DFT results

| Compound | Symmetry | Case | Theory | Remark | Result |
|---|---|---|---|---|---|
| NdScTe3 | Cmcm | - | hybrid DFT (HSE06) | 4f levels left out | computed electronic band gap 0.27 eV |
| CsH2PO2 | Pnma | - | QSGW | - | minimum direct band gap (QSGW) 10.53 eV |
| AgCrS2O8 | C2/m | - | r2SCAN+U | - | E_form -1.58 eV/atom |
| MgB2O4 | Pbcn | (101) surface | r2SCAN+rVV10 | - | ionization energy 7.16 eV |
| stannite CuZn2GaSe4 | I-42m | temperature: 300, grain: 20, mass of: Se, mass: 127.6 | Boltzmann equation in the hybrid HSE06, with Se's mass set to 127.6 | - | ⟨κ_l⟩ (300 K, BTE, HSE06, one element assigned a different mass) 10.09 W/(m·K); lattice thermal conductivity along the most conductive direction at 300 K from the Boltzmann transport equation (HSE06, atomic mass of one element changed) 10.89 W/(m·K); lattice thermal conductivity along the least conductive direction at 300 K (BTE, HSE06, atomic mass of one element changed) 9.68 W/(m·K); κ_L,max/κ_L,min at 300 K (HSE06 phonon BTE, mass of one element altered) 1.13; mean lattice thermal conductivity κ_l at 300 K from HSE06 Boltzmann transport, with all elements monoisotopic and one assigned a different mass 10.33 W/(m·K); average phonon linewidth-to-frequency ratio at 300 K from the HSE06 Boltzmann transport equation with the mass of one element altered 1.16 % |
| BeTa2 | I4/mcm | (332) surface plane | DFT (r2SCAN) | - | surface formation energy 3.01 J/m2 |
| Sc3Se2S2 | C2/m | - | DFT (r2SCAN) | - | V/N 21.3 Å³/atom |
| Fe2Co3Ga | P-3m1 | - | DFT (r2SCAN) | - | V/N 11.4 Å³/atom |
| chalcopyrite BeSiAs2 | - | temperature: 300, mass of: Be, mass: 43.5 | Boltzmann equation in r2SCAN+rVV10, with Be's mass set to 43.5 | - | relative coherence contribution to the lattice thermal conductivity at 300 K (BTE, r2SCAN, one element's mass changed) 0.61 %; r2SCAN BTE 4ph share of heat-carrying phonon scattering at T = 300 K with mass substitution on one element 7.4 %; κ-weighted median phonon MFP at 300 K with mass substitution on one element (Boltzmann transport, r2SCAN meta-GGA) 244.4 nm; BTE-calculated LTC along the a axis at 300 K using r2SCAN with one element assigned a different mass 65.53 W/(m·K); b-axis lattice thermal conductivity at 300 K (BTE, r2SCAN) with the atomic mass of one element changed 65.53 W/(m·K); κ_ph ∥ c (300 K, phonon BTE, DFT-r2SCAN, modified mass for one element) 59.74 W/(m·K) |
| BiAgMg | F-43m | - | r2SCAN+rVV10 | - | phonon mean free path at 50% cumulative lattice thermal conductivity at 300 K (BTE, r2SCAN) 28.6 nm; four-phonon contribution to the total scattering rate of heat-carrying phonons at 300 K (BTE, r2SCAN) 26.6 % |
| Ir2ThSi2 | P4/nmm | - | DFT (r2SCAN) | - | magnetic moment per atom 0.00 μB/atom |
| Hf4NaN5 | Immm | - | DFT (r2SCAN) | - | V/N 11.7 Å³/atom |